[r²SCAN] amorphous indium gallium zinc oxide with an atomic ratio of In:Ga:Zn = 2:3:1, O atom (bonded to 2 In and 1 Ga; 3.09 Å from the defect) at an O vacancy with one H 2.9 Å away (charge -1; as H on metal; the missing O was bonded to 2 In and 2 Ga; the metals nearest to the vacant site are Zn at 0.9 Å, In at 2.2 Å, In at 2.4 Å, Ga at 2.6 Å and Zn at 3.4 Å) (remark: not checked against measurements; a learned potential made the glass; metals trap two of the electrons, and in HSE06 such forms are almost never as stable as charge +1; without the cell's charged background, about 0.2 eV higher per unit of positive charge; with the core hole its sign may differ): initial-state ΔBE(O 1s) vs. the O mean in the defect-free film = -0.40 eV, initial-state O 1s core-level binding energy shift relative to the same atom in the defect-free structure = -0.23 eV
[r²SCAN] Rh (Fm3̄m), pure shear stress on the (110) plane in the [11̄0] direction (remark: run without spin, though a magnetic state lies lower at the highest stress; past the first instability in r2SCAN): true stress in shear at 17.5% strain = 17.8 GPa, true stress in shear at 21% strain = 19.2 GPa, true stress in shear at 22.5% strain = 19.3 GPa, true stress in shear at 24.5% strain = 19.1 GPa, true stress in shear at 28% strain = 16.3 GPa
[CCSD(T)//ωB97X-D3(BJ)] dissociative electron attachment to gas-phase Mn(O₂CH)₂ forming O₂CH⁻ and Mn(O₂CH) (remark: not checked against measurements): minimum energy thermochemically required for the reaction at 0 K = 1.53 eV
[HSE06] baddeleyite-type HfO₂, defect pair of oxygen-site sulfur and hafnium-site lutetium, charge 0, spin 1/2, on the O site with 3 Hf at a mean 2.08 Å, about C1 symmetry, nucleus: Lu with 6 O at 2.14 to 2.31 Å and 1 S at 2.89 Å, part of the defect, 2.89 Å from the atom with the most spin (remark: this charge is never the stable one; the isotropic part lacks core polarization): ¹⁷⁵Lu hyperfine eigenvalue with the smallest magnitude = 9.29 MHz, principal ¹⁷⁵Lu hyperfine value (middle in size) = 9.87 MHz, principal ¹⁷⁵Lu hyperfine value (largest in size) = 35.6 MHz
[RPBE//r2SCAN+rVV10] adatom on Ni(111), reaction Ni* + CH3COOH(g) → Ni(CH3COO)* + 0.5 H2(g) at the added Ni atom (originally bonded to 3 Ni), periodic surface cell, 1.30 nm² in area (remark: not checked against measurements): reaction energy for uptake of the ligand = -0.61 eV
[LC-ωPBE-D3(BJ)/SMD//B3LYP-D4] SiF₃–CH₃ + F⁻(aq) (Si–C cleavage, low-k OSG cluster model), microsolvated by 6 extra waters, 1 mol/L etchant, associative route (remark: this method missed its lab check): reactant-complex free energy at 25 °C, referenced to the free reactants = 17.5 kJ mol⁻¹, Gibbs energy change from the separated reactants to the first intermediate (adduct) at 25 °C = -3.6 kJ mol⁻¹, free energy of intermediate 2 (an adduct) with respect to the isolated reactants at 25 °C = 11.8 kJ mol⁻¹, TS3 ΔG relative to infinitely separated reactants, Si-C cleavage and H transfer, 25 °C = 118.4 kJ mol⁻¹, G(product complex) − G(separated reactants) at 25 °C = -100.4 kJ mol⁻¹
[HSE06] water molecule added to amorphous indium–gallium oxide (In:Ga = 1:5), either intact or as two hydroxyl groups, at a site beside a void where it rests at charge 0 as two hydroxyls, with O bonded to Ga at 1.94 Å, In at 2.18 Å, In at 2.62 Å, and O bonded to Ga at 2.06 Å, In at 2.15 Å, Fermi level at the conduction band minimum, against water vapour (remark: a learned potential made the glass; not checked against measurements, and a related check on crystals missed; without dispersion; one site in one model; includes a lasting rearrangement of the glass): formation energy in charge state 0 = -0.52 eV
[r2SCAN with HSE06 band edges + a polaron self-interaction correction] InAl7N8 (Cm), Li on In's site, an ordered alloy (remark: an unsure finite-size correction; such peaks were too low in GaN): luminescence peak if a centre of charge -1 captures an electron radiatively = 1.67 eV
[HSE06] BN (F4̄3m), defect pair of a vacancy on the nitrogen sublattice and nitrogen-site carbon, charge -1, spin 1/2, about Cs symmetry, nucleus: N with 4 B at 1.53 to 1.58 Å, 4.01 Å from the atom with the most spin, mean of 2 alike: ¹⁴N Fermi contact hyperfine constant = 9.64 MHz, ¹⁴N dipolar HFCC A_dip (A∥ = A_iso + 2A_dip) = 1.05 MHz, ¹⁴N quadrupole coupling constant e²qQ/h = 0.33 MHz, η_EFG = 0.68, spin-up minus spin-down electron count in the atom's Voronoi cell = 0.019 electrons, integrated s spin density inside the atomic PAW sphere = 0.003 electrons
[r2SCAN on HSE06 geometries] ordered Hf₀.₅Zr₀.₅O₂ (Pc), defect pair of hafnium-site tantalum and zirconium-site aluminum, polar orthorhombic phase, alternating Hf/Zr (001) layers, charge state +1, S = 1/2, approximately C1 symmetry (remark: a lower, rearranged state exists): total spin population on the Al atoms = -0.01 electrons, total spin population on the Hf atoms = -0.01 electrons, total spin population on the O atoms = 1.03 electrons, total spin population on the Ta atoms = 0.00 electrons, total spin population on the Zr atoms = -0.01 electrons
[LDA] HfO₂:Sc (Pca2₁, 6.25% cation-site substitution, 1.56% of O sites vacant for charge balance), (001) film, -1% biaxial strain, Hf₃₀Sc₂O₆₃ SQS cell, homogeneous polarization switching via the tetragonal phase (remark: the same calculation in r2SCAN+rVV10 missed its lab check; real films switch at far lower fields): intrinsic coercive field from the maximum slope of the switching path, forward = 15.0 MV/cm, E_c,int from the path's maximum slope, backward direction = 14.3 MV/cm
[PBE0-D3(BJ)//ωB97X-D3(BJ)] gaseous NbF5(py), name: pentafluoro(pyridine)niobium (remark: not checked against measurements): vertical IP = 10.59 eV, adiabatic ionisation energy = 10.18 eV, vertical electron affinity EA_v = 1.06 eV, electron affinity (adiabatic) = 1.21 eV, anion VDE = 1.90 eV
[rev-vdW-DF2] subsurface chlorine occupying an interstitial position in Ru(101̄0), energetically most favourable site 2.15–4.3 Å into the slab, at 1.4 Cl atoms per square nanometre (remark: metastable, as a structure with a displaced host atom lies over 1 eV lower): smallest of the three chlorine vibration frequencies in the rigid-lattice approximation = 351 cm⁻¹, vibrational wavenumber of Cl in the frozen host (intermediate mode of three) = 415 cm⁻¹, frozen-host frequency of the hardest of the three vibrational modes of the chlorine atom = 461 cm⁻¹
[r2SCAN on HSE06 geometries] wurtzite GaN (P63mc), Be on Ga's site next to P on N's site, charge 0, spin 1/2, about Cs symmetry, nucleus: N with 1 Be at 1.73 Å and 3 Ga at 1.96 to 1.97 Å, 2.99 Å from the atom with the most spin, mean of 2 alike: ¹⁴N quadrupole coupling constant e²qQ/h = -0.95 MHz, spin-up minus spin-down electron count in the atom's Voronoi cell = 0.077 electrons
[ωB97M-V/SMD//B3LYP-D4] first intermediate in the aqueous cleavage of the In-O bond of In(OH)2(H2O)-OIn(OH)2(H2O) (a cluster model of In2O3) by acetic acid, 3 further explicit waters, etchant at 1 mol/L, a path on which the metal first binds the new group; at this point: with the bond whole and a new group other than water on the metal: In–O(leaving group) Wiberg bond index = 0.35, central In atomic charge (IAO) = 1.55 e, leaving O atom charge (IAO) = -0.90 e
[LAK on r2SCAN geometries] amorphous In-Zn oxide (In:Zn = 1:2), O atom (bonded to 1 In and 3 Zn; 3.12 Å from the defect) at an O vacancy holding one H (charge +1; as H on metal; the missing O was bonded to 5 Zn; nearest metals Zn at 1.9 Å, Zn at 2.0 Å, Zn at 2.1 Å, Zn at 2.4 Å and Zn at 2.5 Å) (remark: such values missed their lab check; a learned potential made the glass): C_Q(¹⁷O) = 2.84 MHz
[r2SCAN on HSE06 geometries] C (Fd3̄m), lithium substitutional, charge -1, spin 1, about Cs symmetry, nucleus: C with 3 C at 1.47 to 1.49 Å and 1 Li at 1.68 Å, 2.85 Å from the atom with the most spin: spin-up minus spin-down electron count in the atom's Voronoi cell = 0.141 electrons
[PW6B95-D3(BJ)//ωB97X-D3(BJ)] gas-phase protolysis MoO2(acac)2 + CH3CH(CH3)OH → MoO2(CH3CH(CH3)O)(acac) + Hacac, Hacac: acetylacetone (enol), acac: acetylacetonate (remark: the same calculation in ωB97M-V missed its lab check on activation energies; the saddle lies below the separated products): 298 K activation enthalpy for the singlet channel measured from the separated-reactant asymptote = -13.7 kJ mol⁻¹
[DD-r2SCAN] InGaZnO₄ (P2/m), defect pair of an oxygen self-interstitial and an oxygen self-interstitial, cation-ordered structure, total magnetic moment 1 μB for q = +1 and 0 μB for q = 0 (remark: one charge is never the lowest (negative U); the pair isn't bound at some charges; one vibration describes it poorly; such values missed their lab check): Huang–Rhys factor in charge state +1, starting from the geometry of charge state 0 = 49, ħω_eff, charge state q = +1, along the +1/0 configuration coordinate = 21 meV, Huang–Rhys factor in charge state 0, starting from the geometry of charge state +1 = 52, ħω_eff, charge state q = 0, along the +1/0 configuration coordinate = 34 meV, 0 K emission peak width (FWHM) for capture of a CBM electron by the +1 charge state = 0.43 eV
[optB88-vdW on rev-vdW-DF2 geometries] bare Ir(111) surface, ordered monolayer of the phosphonic acid C11H26NO3P (R-PO(OH)2 → RPO3H* + ½ H2, R = 11-aminoundecyl), packing density 4.49 molecules/nm², 2 per supercell (remark: not checked against measurements; a thicker slab probably binds a little more strongly): reaction energy per molecule relative to the uncoated surface and gas-phase molecules (negative = favorable) = -2.71 eV
[ωB97X-D3(BJ)] the gas-phase protolysis Al(C2H5)(CH3O)2 + CH3OH → Al(CH3O)3 + C2H6: entropy change from separated reactants to the transition state on the singlet potential energy surface at 298 K and 1 bar = -164.6 J/(mol K), vibrational zero-point component of Δ‡H on the singlet PES referenced to the separated reactants = -4.5 kJ mol⁻¹
[PBEsol] a single S adatom on Au(111) (remark: the same calculation in r2SCAN+rVV10 missed its lab check on barriers): hopping diffusion barrier E_hop along the lowest-barrier direction = 0.480 eV
[r2SCAN+rVV10] shorted FeCAP made of (001)-oriented Pca21 HfO₂ and Mo(110) electrodes, 8 cation planes thick, bcc Mo strained to fit the film, abrupt single-domain model, polarization counted from cubic fluorite, with 1/2 H added for each outermost cation at its top interface, polarized toward the top interface (remark: not checked against measurements): top-interface n-type SBH change from its stoichiometric value = -0.12 eV
[binary-encounter-Bethe (BEB) theory on G0W0 levels//ωB97X-D3(BJ)] gaseous Sc(SiH3)Cl2, name: dichloro(silyl)scandium (remark: not checked against measurements): maximum of the total ionization cross section σ_ion(E) for electron collisions = 15.4 Å², electron energy at the ionization cross section maximum = 64 eV